DFT results

Fe4Pd5 in I4/mmm, (100) surface, 8.0 Å film / optB88-vdW / net magnetic moment μ: 1.5 Bohr magnetons per atom
VFe₂Pt₃ in P4/mmm / optPBE-vdW / net magnetic moment μ: 1.0 Bohr magnetons per atom
SrPuO4 in R-3m, (11-20) surface, 7.8 Å film / r2SCAN meta-GGA / net magnetic moment μ: 0.3 Bohr magnetons per atom
MgMnAu2 in P4/mmm, (110) surface, 11.3 Å film / BLYP / net magnetic moment μ: 1.0 Bohr magnetons per atom
Sc2RuCo in P4/mmm, (110) surface, 4.4 Å film / HSE06 hybrid DFT (remark: doubtful: the cells may be in different spin or electronic states, so their differences needn't come from the stated change) / net magnetic moment μ: 0.4 Bohr magnetons per atom
FePt in C2/m, (100) surface plane, 13.0 Å thick film / DFT (PBEsol) / net magnetic moment μ: 1.6 Bohr magnetons per atom
VPd₇ in I4/mmm, (100) surface plane, 9.7 Å thick film / r2SCAN meta-GGA (remark: doubtful) / net magnetic moment μ: 0.1 Bohr magnetons per atom
Hf₆MnVN₂ in Amm2 / r2SCAN+rVV10 / net magnetic moment μ: 0.6 Bohr magnetons per atom
Sc₃CoIn₂ in P4/mmm, (110) surface plane, 9.0 Å thick film / HSE06 hybrid DFT / net magnetic moment μ: 0.1 Bohr magnetons per atom
Ni3Sn-type Ni₃In, (0001) surface plane, 8.3 Å thick film / r2SCAN meta-GGA (remark: doubtful) / net magnetic moment μ: 0.3 Bohr magnetons per atom
FeCo₅ in P4/mmm, (101) surface plane, 14.3 Å thick film / r2SCAN meta-GGA / net magnetic moment μ: 2.0 Bohr magnetons per atom
V4SbSe8 in F-43m, (001) surface, 10.2 Å film / optPBE-vdW / net magnetic moment μ: 0.6 Bohr magnetons per atom
Mn₂Bi₃, (0001)-cut slab, thickness ~9 Å, Cr replacing the outermost Mn atoms / DFT (PBEsol) / net magnetic moment μ: 1.3 Bohr magnetons per atom
CoAsO4 in Imma, (110) surface, 4.0 Å film / HSE06 hybrid DFT / net magnetic moment μ: 0.3 Bohr magnetons per atom
NbVMo₂F₁₂ in I4/mmm / DFT (PBEsol) (remark: not the ground state; doubtful: two programs disagree under PBEsol) / net magnetic moment μ: 0.4 Bohr magnetons per atom
AuCu₅, (10-10)-cut slab, ~12 Å thick ({11-20} of the parent hexagonal lattice), outermost Cu replaced by Ni / HSE06 hybrid DFT / net magnetic moment μ: 0.2 Bohr magnetons per atom